Computed values

Calculations on a Cu substitutional on Zn in Ba3Au2Zn2P4 (P-3m1) (substitution level 1/8) with LDA yield a density of electronic states g(E) within roughly 0.4 eV on either side of the Fermi level of 0.139 states/eV per atom.
With GFN1-xTB (tight binding), we obtain for Ge3Si4C3 (Cm) a density of electronic states g(E) within roughly 0.4 eV on either side of the Fermi level of 0.211 states/eV per atom.
Calculations on ZrTiGe (P-62m) with r²SCAN+rVV10 (remark: doubtful: it includes the strain energy of another functional's geometry) yield an energy relative to the composition-weighted average of Zr2Ge and Ti2Ge in their P-62m forms of 161.1 meV/atom.
Calculations on V3Cr5 (Cmmm) with r²SCAN yield an a-axis lattice constant of 5.752 angstrom, a b of 8.148 angstrom and a lattice parameter c of 4.068 angstrom.
Calculations on Th4Cu3AgAs4O4 (I-42m) with MACE-MPA-0 (machine-learned potential) yield a formation energy per atom of -1.98 eV per atom.
Calculations on VNi5(110) (C2/m) (6.3 Å thick film) with GGA-PBEsol yield an E_vac − EF of 4.91 eV.
With HSE, we obtain for CsSnSe3(100) (P-1) (5.9 Å thick film) an ionisation energy of 5.40 eV.
With PBEsol+DMFT, we obtain for V4SiSe8(001) (F-43m) (5.0 Å thick film) a largest local d moment surviving at long times in the paramagnet of 0.763 μB, a largest equal-time local magnetic moment of any d shell of 1.910 μB and a mass enhancement m*/m of 2.078.
With GGA-PBEsol, we obtain for SrCaAuO2Cl (P2/m) a formation energy per atom of -2.16 eV per atom.
Calculations on an In substitutional on Au in CrPd9Au2 (P4/mmm) (substitution level 1/4) with HSE (remark: not the ground state; doubtful) yield a density of electronic states g(E) within roughly 0.4 eV on either side of the Fermi level of 0.616 states/eV per atom and a total spin moment per cell of 8.98 μB.
With r²SCAN, we obtain for a Te substitutional on P in MnFe4B2P (Fmmm) (substitution level 1/4) (remark: doubtful) a substitutional energy of 3.55 eV.
Calculations on a neutral Sn vacancy (14-fold site) in Nb4Sn3 (I4/mmm) (35-atom cell, Nb-rich) with r²SCAN (remark: doubtful) yield a formation energy of 1.85 eV.
With HSE, we obtain for SrSi2-type BaSi2 a calculated largest energy gap near the Fermi level of 0.391 eV and a calculated ε(lowest unoccupied) − ε(highest occupied) of 0.391 eV. Experimentally, BaSi2 (orthorhombic) has a band gap of 1.3 eV (polycrystal, resistivity vs temperature).
Calculations on Al2CO (I-42d) with r²SCAN yield an a-axis lattice constant of 4.409 angstrom and a lattice parameter c of 9.171 angstrom.
Calculations on HfCo4Ag (F-43m) with HISS yield a density of electronic states g(E) within roughly 0.4 eV on either side of the Fermi level of 0.272 states/eV per atom, a spin polarization around the Fermi energy of 20.26 % and a largest local spin magnetic moment μ_spin of 1.996 μB.
Calculations on ordered Ba0.75Sr0.25(11-20) (P-6m2) (8.6 Å thick film) with HSEsol (remark: doubtful: it includes the strain energy of another functional's geometry) yield a surface energy of 0.35 J m-2.
With HSE, we obtain for Rb2Te5(001) (C2/m) (5.1 Å thick film) a surface energy of 0.13 J m-2.
Calculations on a neutral Hg vacancy (site 1 of 2) in HgZn2Te3 (Cm) (36-atom cell) with GGA-PBEsol yield a calculated largest energy gap near the Fermi level of 0.596 eV and a calculated ε(lowest unoccupied) − ε(highest occupied) of 0.000 eV.
Calculations on Y3IrPtAgIn3 (P3) with GGA-PBEsol yield a density of electronic states g(E) within roughly 0.4 eV on either side of the Fermi level of 0.557 states/eV per atom.
With r²SCAN, we obtain for SrIr2Si2 (I4/mmm) a mean atomic volume of 17.8 Å³ per atom.
Calculations on CaAu2AgZn2(11-20) (P-3m1) (8.9 Å thick film) with HSE yield an E_vac − EF of 3.88 eV.
With rev-vdW-DF2, we obtain for Mg2RuIn(0001) (P6_3/mmc) (4.2 Å thick film) (remark: doubtful: it includes the strain energy of another functional's geometry) a surface energy of 1.10 J m-2.
Calculations on Ir3Zn7(110) (C2/m) (14.7 Å thick film) with r²SCAN yield a density of electronic states g(E) within roughly 0.2 eV on either side of the Fermi level of 0.299 states/eV per atom.
Calculations on a nanosheet of HfSSe (C2/m) (3 layers thick) with HSE06+D3(BJ) yield a calculated band-gap energy of 1.40 eV.
With r²SCAN, we obtain for TaMn(110) (Pm-3m) (10.7 Å thick film) an E_vac − EF of 4.74 eV.
Calculations on the (110) surface of RhPt (I41/amd) (8.2 Å film) with r²SCAN yield a surface energy of 2.40 J m-2.
Calculations on ordered Si0.5Sn0.5(010) (Pnnm) (12.7 Å layer with hydrogen surface passivation) with LAK yield an electron affinity χ of 3.25 eV.
With HSE, we obtain for Ge2Bi2Se5(010) (Cm) (5.7 Å thick film) an ionisation energy of 5.04 eV.
With MS1, we obtain for Ga2Al3P4As (Imm2) a directionally averaged hole effective mass (harmonic mean) of 0.301 mₑ.
With HSE, we obtain for Te substituting for V in CaV2O6 (C2/m) (16.7% Te) a calculated largest energy gap near the Fermi level of 2.654 eV, a calculated ε(lowest unoccupied) − ε(highest occupied) of 1.159 eV, a total spin moment per cell of 1 μB and a largest local spin magnetic moment μ_spin of 0.210 μB.
Calculations on ordered Ba0.25Ca0.75Al2 (Cm) with r²SCAN+SOC yield a density of electronic states g(E) within roughly 0.4 eV on either side of the Fermi level of 0.475 states/eV per atom.
Calculations on the (010) surface of HfPd6Zn5 (Cmmm) (6.0 Å film) with HSE12 yield a density of electronic states g(E) within roughly 0.2 eV on either side of the Fermi level of 0.477 states/eV per atom.